At the r2SCAN on HSE06 geometries level, Al replacing Ti in rutile titanium dioxide (space group #136) (charge +1, spin 1, about Cs symmetry, nucleus: Ti with 6 O at 1.84 to 2.15 Å, 2.15 Å from the atom with the most spin, mean of 2 alike) (remark: in a test radical the isotropic part was over 25% off the all-electron value) shows a ⁴⁷Ti isotropic hyperfine coupling constant of 1.97 MHz and an A_dip(⁴⁷Ti) (A∥ = A_iso + 2A_dip) of -0.10 MHz.